DFT results

1. diamond cubic Si, substitutional iron atom, charge +1, spin 3/2, about Cs symmetry, nucleus: Si with 4 Si at 2.36 to 2.37 Å, 5.98 Å from the atom with the most spin, mean of 2 alike: r2SCAN on HSE06 geometries (remark: not fully relaxed; another electronic state than HSE06's; may be spin-contaminated; sensitive to the k-mesh) spin-up minus spin-down electron count in the atom's Voronoi cell -0.006 electrons